Compound	Symmetry	Method	Result
strontium iridium boride (SrIr2B2)	Fddd	r2SCAN	density 10.72 g/cm3; E_compound − E_competing phases -108 meV/atom; atomisation energy per atom 6.41 eV per atom; density of states at the Fermi energy 0.17 per eV per atom
Ba3La2Al2O7(O2)2	I4mm	r2SCAN	net spin moment 0.0 μB/atom
thallium copper gold sulfide (TlCuAu4S3)	Cc	r2SCAN+rVV10	formation enthalpy -0.1 eV per atom
TaBS4	I41/amd	r2SCAN	formation enthalpy -0.7 eV per atom
Fe5Co3	R-3m	r2SCAN	volume per atom 11 Å3/atom
KGdTe4	P4/nbm	PBE	density 5.54 g/cm3; E_compound − E_competing phases -1 meV/atom; atomisation energy per atom 3.32 eV per atom
barium magnesium iron oxide (Ba4Mg2Fe2O11)	Amm2	r2SCAN	largest atomic magnetic moment 2.35 Bohr magnetons; saturation magnetisation μ_0M_s 0.00 T; energy advantage of parallel spin alignment over the best alternative arrangement -13 meV per magnetic atom
MgCl2·H2O	Pmn21	rev-vdW-DF2	computed VBM–CBM gap 5.2 eV